First-principles data

| Formula | Case | Functional | Remark | Distance between cation planes 1 and 2, counting from the positively polarised side [Å] | Distance between cation planes 2 and 3, counting from the positively polarised side [Å] | Distance between cation planes 3 and 4, counting from the positively polarised side [Å] | Distance between cation planes 4 and 5, counting from the positively polarised side [Å] | Distance between cation planes 5 and 6, counting from the positively polarised side [Å] |
|---|---|---|---|---|---|---|---|---|
| a free-standing (0001) film of 6 cation layers cut from wurtzite (P63mc) AlN | 2×2 cell, with 1 × (OH⁻ added on the positive face and H⁺ added on the negative face) per 33 Å² cell | r²SCAN+rVV10 | not checked against measurements; it may have no barrier to the lower form; only metastable | 2.451 | 2.594 | 2.322 | 2.380 | 2.286 |